Computed values

RbC in Pnma, orthorhombic, neutral H interstitial defect, 32-atom supercell by DFT-HSE06 → theoretical maximum gap around the Fermi energy 2.753 eV, theoretical occupied-unoccupied gap 1.627 eV, net μ_spin per cell 1 μB, largest local spin magnetic moment μ_spin 0.161 μB
Cd₂Ge₂P₃As in C2, monoclinic by DFT-r2SCAN → lattice parameter a 12.36 Å, b 5.795 Å, c 5.836 Å, ρ 4.826 g/cm³, mean distance to the closest neighbouring atom 2.405 Å, cell angle beta (conventional cell) 117.7 degrees
Nb2Pt2S7Br in P3m1, middle pair by HSE06+D3(BJ) (remark: doubtful: the average over energy may be far from the value at the Fermi level itself, and can even change the other way) → DOS near E_F (about ±0.4 eV) 0.294 states/eV per atom
FrAgSnCl₆ in P312, trigonal by DFT-HSE06 → cell volume per atom 36 Å3/atom